At the optB86b-vdW level, the (110) facet of Co<sub>7</sub>Ga<sub>3</sub> intermetallic (space group C2/m, no. 12) (7.6 Å film) (remark: doubtful: it includes the strain energy of another functional's geometry) shows a surface energy of 2.4 J/m².

According to HISS, the (010) surface of Ag2HgSnS3Te (space group Cm) (12.3 Å film) (remark: doubtful: it includes the strain energy of another functional's geometry) has a surface energy of 0.3 J/m².

According to HISS+SOC, the (010) facet of calcium lanthanum silver telluride (CaLaAgTe<sub>3</sub>) (space group P2<sub>1</sub>/m, no. 11) (6.5 Å film) (remark: doubtful: it includes the strain energy of another functional's geometry) has a surface energy of 0.7 J/m².

At the hybrid DFT (HSE06) level, the (100) facet of MgHf<sub>2</sub>In<sub>3</sub> intermetallic (space group Cmmm, no. 65) (8.3 Å film) (remark: doubtful: it includes the strain energy of another functional's geometry) shows a surface energy of 1.5 J/m².

At the hybrid DFT (HSE06) level, the (100) surface of Ti2ZnSn (space group I4/mmm) (4.0 Å film) (remark: doubtful: it includes the strain energy of another functional's geometry) shows a surface energy of 1.6 J/m².

At the DFT (r2SCAN) level, the (001) BaNCOI surface (space group Pnma, no. 62) (17.7 Å film) shows a surface energy of 0.3 J/m².

At the DFT (r2SCAN) level, Ca2RhGeSn (010) (space group C2/m) (8.8 Å thick film) shows a surface energy of 1.1 J/m².

According to r²SCAN+SOC, the (101) surface of BaLa4 (space group I4/mmm) (3.7 Å film) (remark: doubtful: it includes the strain energy of another functional's geometry) has a surface energy of 0.7 J/m².

At the DFT-PBEsol level, the (100) surface of Ca2In3 (space group Fdd2) (8.1 Å film) shows a surface energy of 0.7 J/m².

At the WC level, the (110) facet of LaAgInGa intermetallic (space group F-43m, no. 216) (5.0 Å film) (remark: doubtful: it includes the strain energy of another functional's geometry) shows a surface energy of 1.0 J/m².

According to MACE-MPA-0 (machine-learned potential), the (010) lead(II) oxide surface (space group P2<sub>1</sub>2<sub>1</sub>2<sub>1</sub>, no. 19) (8.2 Å film) (remark: doubtful: a label or description may not fit the structure that was computed) has a surface energy of 0.2 J/m².

According to hybrid DFT (HSE06), the (110) surface of InSn3Se4 (space group P4/mmm) (14.8 Å film) (remark: doubtful: it includes the strain energy of another functional's geometry) has a surface energy of 0.2 J/m².

According to r²SCAN+rVV10, the (100) facet of MgLaPd<sub>2</sub>Al intermetallic (space group P4/nmm, no. 129) (12.8 Å film) has a surface energy of 1.2 J/m².

At the DFT (r2SCAN) level, the (010) facet of hafnium titanium germanide (Hf<sub>2</sub>Ti<sub>3</sub>Ge<sub>4</sub>) (space group P2<sub>1</sub>/c, no. 14) (10.3 Å film) shows a surface energy of 2.2 J/m².

At the SG4 level, the (001) facet of bismuth indium sulfide (BiInS<sub>3</sub>) (space group Pnma, no. 62) (6.5 Å film) (remark: doubtful: it includes the strain energy of another functional's geometry) shows a surface energy of 0.1 J/m².

At the SevenNet-0 (machine-learned potential) level, the (11-20) facet of SrAgBi intermetallic (space group R-3m, no. 166) (7.5 Å film) shows a surface energy of 0.4 J/m².

According to HISS, the (010) facet of FePtCu intermetallic (space group Imm2, no. 44) (9.1 Å film) (remark: doubtful: it includes the strain energy of another functional's geometry) has a surface energy of 1.7 J/m².

According to MEAM (force field), the (100) facet of MnFe<sub>7</sub> intermetallic (space group I4/mmm, no. 139) (7.9 Å film) has a surface energy of 2.2 J/m².

At the hybrid DFT (HSE06) level, the (11-20) surface of Ba2Pt (space group R-3m) (13.5 Å film) (remark: doubtful: it includes the strain energy of another functional's geometry) shows a surface energy of 0.5 J/m².

According to MACE-MPA-0 (machine-learned potential), the (100) surface of Fe4Ni5 (space group I4/mmm) (15.0 Å film) has a surface energy of 2.7 J/m².

According to hybrid DFT (HSE06), the (001) facet of niobium nickel arsenide (NbNiAs) (space group Pnma, no. 62) (10.8 Å film) (remark: doubtful: it includes the strain energy of another functional's geometry) has a surface energy of 2.0 J/m².

At the DFT-PBEsol level, the (100) facet of lanthanum aluminum oxide (La<sub>3</sub>AlO) (space group Cmcm, no. 63) (7.6 Å film) shows a surface energy of 1.0 J/m².

According to PBEsol+SOC, the (100) surface of Co2Pt (space group Pnma) (5.1 Å film) (remark: doubtful: it includes the strain energy of another functional's geometry) has a surface energy of 2.5 J/m².

At the PET-OMat-S (machine-learned potential) level, the (110) Sc<sub>6</sub>As<sub>2</sub>S surface (space group C2/m, no. 12) (3.5 Å film) shows a surface energy of 1.3 J/m².